Simulation summary

When Sc/1T-TiS$_{2}$ monolayer with one upper-face S monovacancy (one Sc atom, no substrate) is calculated with HSE06+rVV10 on r2SCAN+rVV10 geometries (remark: the same calculation in r2SCAN+rVV10 missed its lab check), the energy at the penetration transition state, referenced to the free atom is -3.60 eV and the energy at the top of the pass-through path measured from the adatom state on the pristine monolayer is 1.88 eV. We ran r2SCAN+rVV10 on one S atom on unsupported pristine monolayer WSe$_{2}$ in the 1H phase (remark: r2SCAN+rVV10 missed the one such barrier measured; bonds of the sheet break open; the guest pulls one of the sheet's atoms from its place) and found that its E$_{TS}$ for permeation (relative to the free atom) is 2.41 eV.